Calculated properties

With rev-vdW-DF2, we obtain for NbCl₅ adsorbate on NbSi₂(101̄2), Si-terminated a shortest Nb-Si distance (adsorbate Nb, surface Si) of 2.56 Å, a shortest bond from adsorbate Nb to surface Nb of 3.34 Å, a shortest Cl-Si distance (adsorbate Cl, surface Si) of 2.18 Å, a shortest Cl-Nb distance (adsorbate Cl, surface Nb) of 2.50 Å and a longest Nb–Cl bond in the adsorbed species of 2.77 Å.